{"formula": "Zn2HgS3", "sg": "P1, no. 1", "xc": "rVV10", "bulk modulus B_0 [GPa]": 49}
{"formula": "CaAlSi", "sg": "I41md, no. 109", "case": "(110) slab, 13.4-Å-thick slab", "xc": "LDA", "density of states N(E) averaged over approximately E_F ± 0.2 eV [states/eV per atom]": 0.382}
{"formula": "La3ScPd12", "sg": "P4/mmm, no. 123", "case": "neutral La self-interstitial, supercell size: 32 atoms", "xc": "GGA-PBEsol", "density of states N(E) averaged over approximately E_F ± 0.4 eV [states/eV per atom]": 0.282}
{"formula": "HfTa4Si3", "sg": "I4/mcm, no. 140", "case": "(101) slab, 4.5-Å-thick slab", "xc": "HSE", "E_vac − E_F [eV]": 4.1}
{"formula": "Ru2IrSi3", "sg": "P4/mmm", "xc": "PET-OMAD-S (machine-learned potential)", "E_form [eV atom⁻¹]": -0.6}
{"formula": "ZnS", "sg": "P3m1", "case": "Ta substituting for Zn (site 2 of 8), 1 in 24", "xc": "r²SCAN", "ΔE_sub [eV]": 3.4}
{"formula": "KVCl6", "sg": "F-43m", "xc": "r2SCAN+D3(BJ)-ATM", "computed energy gap [eV]": 0.9}
{"formula": "Pd2Te", "case": "film, in (001) orientation,, thickness of about 12 Å, with substitution of the outermost Pd by Pt", "xc": "HSE", "computed energy gap [eV]": 0.0}